Relaxed structures from a DFT study of interstitial As at the perfect 60° dislocation in Si (Fd-3m)

They can include metastable forms and reference structures, such as a clean host or a free molecule. Learned potentials proposed many of the starting structures, and made any amorphous part.

The defect in the dipole's cell (AsSi576, net moment 1 μB), relaxed in r2SCAN:
577
Lattice="18.2425 -18.9558 -1.0481 21.6862 18.9558 0.6063 0 0 15.3992" pbc="T T T"
Si 23.849 -0.423 -0.155
Si 17.626 -2.762 -0.062
Si 25.986 0.438 -0.078
Si 19.821 -16.197 0.005
Si 22.106 -15.401 0.019
Si 15.476 -3.599 0.004
Si 22.103 -3.565 -0.026
Si 24.316 -2.761 0.003
Si 15.485 -15.418 0.06
Si 15.638 -13.072 0.129
Si 22.269 -13.034 0.069
Si 24.542 -12.276 0.112
Si 17.842 -12.244 0.084
Si 17.887 -9.886 0.103
Si 24.587 -9.884 0.111
Si 20.098 -9.084 0.081
Si 13.496 -6.839 0.14
Si 20.045 -6.722 0.052
Si 26.838 -6.675 0.139
Si 15.637 -5.952 0.084
Si 22.257 -5.93 0.054
Si 11.297 -3.186 0.139
Si 13.534 -9.157 0.17
Si 26.842 -9.092 0.175
Si 29.101 -5.828 0.236
Si 29.123 -3.403 0.212
Si 11.335 -9.895 0.335
Si 10.892 -0.937 0.327
Si 31.526 -2.615 0.383
Si 9.126 -6.154 0.473
Si 38.804 -0.42 0.512
Si 32.337 -0.324 0.544
Si 6.913 -6.8 0.591
Si 9.143 -3.867 0.582
Si 34.584 0.415 0.574
Si 34.955 2.753 0.725
Si 4.992 -2.747 0.752
Si 30.804 3.814 0.921
Si 33.021 6.753 0.877
Si 5.437 -0.411 0.966
Si 7.711 0.309 1.036
Si 1.151 0.417 0.97
Si 30.806 6.104 0.997
Si 8.398 2.619 1.131
Si 28.598 9.846 1.12
Si 28.685 3.03 1.296
Si 10.838 3.287 1.339
Si 10.837 5.741 1.296
Si 26.456 6.757 1.26
Si 13.085 9.056 1.318
Si 26.408 9.089 1.263
Si 24.302 13.069 1.339
Si 24.446 3.569 1.424
Si 17.67 5.913 1.423
Si 24.295 5.924 1.354
Si 13.089 6.632 1.357
Si 19.881 6.713 1.415
Si 19.833 9.076 1.391
Si 15.339 9.863 1.374
Si 22.044 9.882 1.357
Si 22.095 12.242 1.387
Si 15.387 12.258 1.379
Si 17.66 13.025 1.414
Si 24.459 15.421 1.415
Si 15.616 2.724 1.488
Si 22.298 2.739 1.521
Si 17.822 3.548 1.502
Si 17.832 15.394 1.468
Si 20.118 16.195 1.474
Si 13.972 -0.459 1.67
Si 20.529 -0.417 1.724
Si 16.109 0.388 1.657
Si 22.705 0.397 1.738
Si 29.145 0.803 1.704
Si 18.758 -15.395 1.944
Si 18.752 -3.568 1.881
Si 14.374 -2.81 1.923
Si 20.936 -2.764 1.873
Si 27.152 -0.329 1.899
Si 16.523 -16.231 1.967
Si 18.927 -13.036 1.999
Si 21.165 -12.237 1.996
Si 21.215 -9.871 2.006
Si 16.796 -9.093 2.034
Si 23.452 -9.085 2.026
Si 16.735 -6.742 2.01
Si 23.413 -6.707 1.993
Si 18.919 -5.928 1.968
Si 25.649 -5.901 2.037
Si 12.363 -3.911 2.043
Si 25.537 -3.519 1.965
Si 27.781 -2.647 2.038
Si 14.587 -12.252 2.066
Si 14.613 -9.919 2.092
Si 27.972 -9.931 2.119
Si 12.433 -6.194 2.118
Si 30.241 -6.661 2.169
Si 10.234 -9.169 2.297
Si 32.52 -5.888 2.258
Si 32.65 -3.497 2.296
Si 10.228 -6.869 2.36
Si 35 -2.759 2.361
Si 5.867 -5.971 2.538
Si 8.127 -2.956 2.542
Si 35.564 -0.439 2.479
Si 37.811 0.381 2.472
Si 31.361 0.692 2.45
Si 5.94 -3.642 2.642
Si 34.002 3.633 2.684
Si 10.847 -0.902 2.772
Si 31.81 2.958 2.791
Si 34.071 5.957 2.776
Si 2.193 -0.392 2.896
Si 4.481 0.407 2.934
Si 8.569 -0.673 2.955
Si 4.951 2.744 2.992
Si 29.711 6.822 2.961
Si 29.695 9.124 3.023
Si 7.297 3.464 3.059
Si 7.416 5.854 3.094
Si 27.545 6.032 3.192
Si 9.705 6.592 3.2
Si 11.967 9.876 3.239
Si 25.316 9.913 3.183
Si 25.349 12.246 3.237
Si 12.144 2.622 3.319
Si 27.641 3.707 3.28
Si 14.28 5.875 3.303
Si 21.001 5.918 3.34
Si 16.512 6.693 3.335
Si 23.185 6.731 3.275
Si 16.477 9.073 3.305
Si 23.135 9.085 3.268
Si 18.715 9.864 3.316
Si 18.77 12.232 3.333
Si 21.009 13.04 3.319
Si 18.98 2.749 3.447
Si 25.547 2.794 3.37
Si 14.388 3.493 3.377
Si 21.161 3.559 3.423
Si 21.19 15.399 3.386
Si 23.433 16.229 3.365
Si 12.688 0.304 3.5
Si 17.211 -0.424 3.626
Si 19.37 0.402 3.616
Si 23.869 -0.403 3.709
Si 26.014 0.481 3.726
Si 22.1 -3.559 3.823
Si 17.631 -2.766 3.796
Si 19.824 -16.193 3.86
Si 15.486 -15.428 3.91
Si 22.105 -15.393 3.87
Si 22.27 -13.027 3.92
Si 17.843 -12.248 3.935
Si 20.098 -9.084 3.93
Si 20.044 -6.72 3.899
Si 15.638 -5.955 3.94
Si 22.257 -5.925 3.903
Si 15.485 -3.601 3.85
Si 11.222 -3.001 3.853
Si 24.313 -2.746 3.852
Si 15.636 -13.074 3.973
Si 24.543 -12.267 3.96
Si 17.887 -9.889 3.953
Si 24.59 -9.874 3.96
Si 26.847 -9.08 4.023
Si 13.511 -6.871 4.046
Si 26.841 -6.655 3.984
Si 29.097 -5.776 4.05
Si 29.094 -3.326 4.008
Si 13.544 -9.18 4.05
Si 11.339 -9.901 4.192
Si 31.536 -2.655 4.217
Si 9.137 -6.099 4.312
Si 32.199 -0.344 4.333
Si 6.922 -6.757 4.436
Si 9.137 -3.801 4.407
Si 38.832 -0.431 4.385
Si 34.496 0.399 4.38
Si 5.018 -2.749 4.615
Si 34.952 2.737 4.576
Si 33.02 6.749 4.733
Si 1.151 0.419 4.826
Si 30.815 3.797 4.768
Si 30.805 6.092 4.85
Si 5.537 -0.423 4.856
Si 7.881 0.288 4.973
Si 8.431 2.625 4.992
Si 28.598 9.891 4.969
Si 26.418 6.857 5.078
Si 26.392 9.168 5.096
Si 28.717 2.987 5.235
Si 10.854 3.295 5.2
Si 10.845 5.744 5.153
Si 24.282 5.961 5.198
Si 13.097 6.627 5.215
Si 13.092 9.047 5.179
Si 19.831 9.078 5.239
Si 15.345 9.856 5.228
Si 22.038 9.899 5.193
Si 15.397 12.248 5.234
Si 22.093 12.254 5.231
Si 24.308 13.069 5.184
Si 15.601 2.725 5.335
Si 17.811 3.544 5.35
Si 24.425 3.608 5.264
Si 17.664 5.912 5.272
Si 19.875 6.712 5.261
Si 17.669 13.015 5.268
Si 17.844 15.38 5.324
Si 24.474 15.422 5.27
Si 20.125 16.186 5.329
Si 22.284 2.758 5.36
Si 13.842 -0.502 5.497
Si 16.008 0.378 5.498
Si 20.513 -0.415 5.559
Si 27.252 -0.321 5.618
Si 22.663 0.412 5.559
Si 18.754 -3.572 5.736
Si 20.934 -2.759 5.724
Si 16.52 -16.231 5.821
Si 18.759 -15.399 5.799
Si 21.165 -12.238 5.849
Si 23.414 -6.703 5.842
Si 18.925 -5.929 5.82
Si 12.292 -3.738 5.808
Si 25.537 -3.507 5.809
Si 14.379 -2.81 5.764
Si 18.926 -13.038 5.854
Si 14.595 -12.274 5.921
Si 21.214 -9.87 5.858
Si 16.799 -9.094 5.886
Si 23.453 -9.083 5.877
Si 16.743 -6.74 5.862
Si 12.386 -6.062 5.935
Si 25.649 -5.89 5.886
Si 27.785 -2.639 5.867
Si 14.628 -9.949 5.952
Si 27.973 -9.919 5.968
Si 30.232 -6.618 6.004
Si 10.239 -9.143 6.138
Si 32.524 -5.883 6.105
Si 32.652 -3.498 6.148
Si 10.221 -6.841 6.201
Si 34.999 -2.763 6.205
Si 35.514 -0.432 6.298
Si 37.785 0.384 6.311
Si 31.383 0.654 6.262
Si 29.092 0.903 6.33
Si 5.884 -5.955 6.398
Si 8.189 -2.95 6.417
Si 5.985 -3.626 6.508
Si 34.005 3.625 6.536
Si 31.817 2.941 6.634
Si 34.075 5.951 6.626
Si 2.179 -0.397 6.737
Si 4.445 0.415 6.749
Si 4.951 2.748 6.836
Si 29.705 6.856 6.795
Si 8.772 -0.726 6.913
Si 7.298 3.479 6.9
Si 7.416 5.866 6.94
Si 29.699 9.154 6.863
Si 27.565 3.899 7.036
Si 27.496 6.182 7.002
Si 9.706 6.603 7.049
Si 25.313 9.941 7.041
Si 23.164 6.783 7.103
Si 23.125 9.124 7.109
Si 11.963 9.902 7.08
Si 25.358 12.269 7.092
Si 12.149 2.592 7.18
Si 25.543 2.816 7.17
Si 14.39 3.481 7.236
Si 14.282 5.865 7.16
Si 20.997 5.927 7.189
Si 16.514 6.688 7.191
Si 16.48 9.068 7.161
Si 18.718 9.859 7.17
Si 18.773 12.226 7.19
Si 21.012 13.029 7.177
Si 21.187 15.388 7.243
Si 23.425 16.22 7.213
Si 18.975 2.753 7.293
Si 21.152 3.564 7.268
Si 12.754 0.279 7.427
Si 25.921 0.452 7.363
Si 17.215 -0.417 7.452
Si 23.799 -0.4 7.504
Si 19.388 0.408 7.461
Si 17.627 -2.758 7.643
Si 19.826 -16.199 7.714
Si 22.11 -15.4 7.724
Si 15.478 -3.595 7.708
Si 22.102 -3.556 7.67
Si 24.308 -2.733 7.694
Si 15.482 -15.432 7.768
Si 15.633 -13.082 7.833
Si 22.273 -13.031 7.772
Si 24.546 -12.268 7.813
Si 17.839 -12.248 7.788
Si 17.886 -9.889 7.805
Si 24.592 -9.873 7.812
Si 20.097 -9.083 7.782
Si 13.499 -6.832 7.841
Si 20.046 -6.719 7.752
Si 26.842 -6.645 7.833
Si 15.64 -5.948 7.786
Si 22.257 -5.921 7.753
Si 11.3 -3.178 7.84
Si 13.539 -9.15 7.87
Si 26.848 -9.073 7.873
Si 29.094 -5.754 7.901
Si 29.093 -3.295 7.856
Si 11.34 -9.88 8.034
Si 10.894 -0.931 8.03
Si 31.54 -2.639 8.063
Si 9.13 -6.14 8.177
Si 38.808 -0.425 8.237
Si 32.226 -0.333 8.181
Si 34.505 0.393 8.237
Si 6.915 -6.779 8.295
Si 9.146 -3.855 8.284
Si 34.95 2.728 8.428
Si 4.994 -2.749 8.454
Si 30.787 3.848 8.577
Si 33.022 6.771 8.571
Si 5.44 -0.413 8.67
Si 7.713 0.308 8.737
Si 1.156 0.412 8.684
Si 30.806 6.134 8.68
Si 29.02 0.932 8.768
Si 8.4 2.619 8.832
Si 28.597 9.873 8.826
Si 28.617 3.187 8.943
Si 26.402 6.886 8.942
Si 10.84 3.288 9.041
Si 24.38 3.694 9.018
Si 10.839 5.742 8.997
Si 24.255 6.021 9.015
Si 13.087 9.058 9.021
Si 26.382 9.186 8.959
Si 24.306 13.063 9.044
Si 17.672 5.915 9.127
Si 13.092 6.632 9.06
Si 19.882 6.715 9.117
Si 19.834 9.078 9.095
Si 15.343 9.86 9.079
Si 22.044 9.886 9.062
Si 22.096 12.243 9.092
Si 15.392 12.254 9.088
Si 17.667 13.019 9.12
Si 24.461 15.415 9.119
Si 15.619 2.724 9.193
Si 22.283 2.763 9.202
Si 17.825 3.55 9.206
Si 17.836 15.387 9.18
Si 20.122 16.189 9.183
Si 27.123 -0.285 9.253
Si 13.976 -0.457 9.377
Si 20.558 -0.396 9.43
Si 16.114 0.389 9.368
Si 22.743 0.427 9.444
Si 18.753 -15.397 9.648
Si 18.763 -3.56 9.584
Si 14.377 -2.806 9.627
Si 20.95 -2.747 9.577
Si 16.515 -16.236 9.676
Si 18.926 -13.036 9.701
Si 21.165 -12.234 9.696
Si 21.217 -9.866 9.706
Si 16.79 -9.096 9.735
Si 23.455 -9.076 9.726
Si 16.737 -6.742 9.711
Si 23.42 -6.694 9.69
Si 18.922 -5.922 9.669
Si 25.653 -5.877 9.734
Si 12.366 -3.906 9.745
Si 25.542 -3.489 9.65
Si 27.764 -2.578 9.701
Si 14.567 -12.266 9.764
Si 14.605 -9.929 9.792
Si 27.973 -9.922 9.815
Si 30.227 -6.619 9.849
Si 12.437 -6.187 9.819
Si 10.241 -9.155 9.996
Si 32.516 -5.875 9.959
Si 32.632 -3.485 10.005
Si 31.12 0.688 9.972
Si 10.233 -6.857 10.062
Si 34.982 -2.757 10.061
Si 5.867 -5.968 10.247
Si 8.127 -2.954 10.245
Si 35.481 -0.425 10.171
Si 37.76 0.383 10.172
Si 5.941 -3.641 10.347
Si 31.742 2.906 10.429
Si 33.946 3.603 10.363
Si 10.847 -0.901 10.475
Si 34.046 5.932 10.465
Si 2.2 -0.399 10.605
Si 4.485 0.405 10.639
Si 8.57 -0.672 10.658
Si 4.955 2.743 10.695
Si 29.721 6.846 10.652
Si 29.706 9.144 10.724
Si 7.3 3.465 10.759
Si 7.418 5.856 10.793
Si 27.515 6.192 10.847
Si 25.471 2.992 10.924
Si 27.566 3.913 10.884
Si 9.707 6.598 10.898
Si 11.961 9.902 10.926
Si 25.313 9.924 10.916
Si 26.028 0.745 11.023
Si 12.146 2.623 11.021
Si 14.283 5.875 11.005
Si 21.002 5.922 11.047
Si 16.516 6.693 11.041
Si 23.184 6.738 10.988
Si 16.48 9.073 11.012
Si 23.134 9.09 10.98
Si 18.719 9.862 11.022
Si 18.772 12.23 11.042
Si 25.348 12.253 10.956
Si 21.013 13.032 11.03
Si 14.392 3.493 11.081
Si 21.17 3.564 11.126
Si 21.191 15.391 11.096
Si 23.437 16.22 11.072
Si 12.688 0.304 11.203
Si 18.989 2.75 11.151
Si 17.23 -0.424 11.332
Si 19.397 0.405 11.326
Si 23.987 -0.339 11.417
Si 22.137 -3.522 11.524
Si 17.634 -2.768 11.498
Si 19.822 -16.195 11.559
Si 15.454 -15.429 11.605
Si 22.104 -15.393 11.569
Si 22.27 -13.027 11.618
Si 17.836 -12.246 11.633
Si 20.102 -9.074 11.629
Si 20.058 -6.705 11.598
Si 15.632 -5.965 11.64
Si 22.275 -5.9 11.602
Si 15.486 -3.607 11.551
Si 11.221 -3.002 11.555
Si 24.366 -2.704 11.559
Si 15.625 -13.075 11.669
Si 24.543 -12.266 11.658
Si 17.889 -9.884 11.652
Si 24.59 -9.874 11.658
Si 13.524 -9.204 11.749
Si 26.846 -9.078 11.72
Si 13.503 -6.889 11.745
Si 26.838 -6.653 11.679
Si 29.085 -5.76 11.743
Si 29.076 -3.305 11.694
Si 11.315 -9.942 11.886
Si 31.491 -2.634 11.917
Si 9.136 -6.101 12.015
Si 31.998 -0.289 11.961
As 28.187 0.688 12.037
Si 6.924 -6.764 12.141
Si 9.137 -3.803 12.11
Si 38.807 -0.427 12.075
Si 34.366 0.415 12.059
Si 5.019 -2.75 12.319
Si 34.908 2.735 12.265
Si 30.719 3.67 12.421
Si 32.975 6.695 12.424
Si 1.136 0.42 12.519
Si 30.757 5.996 12.531
Si 5.542 -0.425 12.559
Si 7.884 0.288 12.675
Si 8.433 2.625 12.692
Si 28.544 2.934 12.734
Si 28.602 9.882 12.676
Si 26.435 6.835 12.82
Si 26.399 9.151 12.825
Si 10.854 3.297 12.898
Si 10.845 5.747 12.85
Si 24.295 5.945 12.908
Si 13.095 6.635 12.909
Si 13.086 9.059 12.87
Si 19.834 9.073 12.946
Si 15.34 9.865 12.929
Si 22.046 9.882 12.914
Si 22.098 12.241 12.943
Si 15.387 12.259 12.938
Si 24.31 13.062 12.903
Si 15.607 2.723 13.037
Si 24.445 3.589 12.962
Si 17.669 5.909 12.977
Si 19.882 6.708 12.971
Si 17.662 13.021 12.969
Si 17.829 15.388 13.027
Si 24.477 15.416 12.98
Si 20.114 16.189 13.029
Si 22.298 2.762 13.067
Si 17.822 3.541 13.055
Si 13.843 -0.507 13.195
Si 16.01 0.375 13.195
Si 20.575 -0.407 13.263
Si 22.744 0.426 13.275
Si 18.766 -3.567 13.434
Si 20.95 -2.756 13.424
Si 16.506 -16.228 13.51
Si 18.748 -15.398 13.491
Si 18.922 -13.038 13.548
Si 21.162 -12.239 13.545
Si 23.413 -6.71 13.541
Si 18.93 -5.926 13.518
Si 12.289 -3.749 13.506
Si 25.546 -3.533 13.519
Si 14.374 -2.817 13.462
Si 14.583 -12.278 13.618
Si 14.623 -9.953 13.649
Si 21.213 -9.872 13.555
Si 16.796 -9.095 13.583
Si 23.451 -9.089 13.575
Si 16.745 -6.74 13.56
Si 12.38 -6.076 13.634
Si 25.648 -5.912 13.588
Si 27.971 -9.92 13.665
Si 30.223 -6.62 13.701
Si 27.831 -2.799 13.651
Si 10.23 -9.17 13.836
Si 32.508 -5.862 13.805
Si 10.216 -6.863 13.898
Si 32.627 -3.466 13.851
Si 34.977 -2.744 13.905
Si 27.576 -0.499 13.917
Si 35.461 -0.409 13.968
Si 37.75 0.391 13.991
Si 31.432 0.666 14.041
Si 5.883 -5.962 14.101
Si 8.187 -2.954 14.118
Si 5.984 -3.632 14.21
Si 33.964 3.617 14.228
Si 31.757 2.952 14.338
Si 34.061 5.94 14.322
Si 2.174 -0.393 14.427
Si 4.442 0.417 14.444
Si 4.951 2.749 14.534
Si 29.71 6.798 14.492
Si 8.77 -0.729 14.614
Si 7.298 3.479 14.598
Si 7.415 5.866 14.637
Si 29.695 9.107 14.56
Si 27.618 3.69 14.75
Si 27.54 6.019 14.7
Si 9.705 6.603 14.746
Si 23.194 6.731 14.838
Si 23.141 9.085 14.827
Si 11.96 9.904 14.774
Si 25.326 9.91 14.769
Si 25.363 12.247 14.807
Si 12.148 2.59 14.877
Si 25.542 2.756 14.903
Si 14.388 3.482 14.932
Si 14.278 5.867 14.855
Si 21.01 5.918 14.898
Si 16.511 6.688 14.888
Si 16.476 9.068 14.858
Si 18.714 9.86 14.869
Si 18.768 12.228 14.887
Si 21.007 13.03 14.876
Si 21.183 15.39 14.938
Si 23.421 16.226 14.911
Si 29.504 -0.015 15.01
Si 18.991 2.748 14.999
Si 21.174 3.558 14.983
Si 17.221 -0.42 15.142
Si 12.75 0.276 15.122
Si 19.398 0.401 15.149
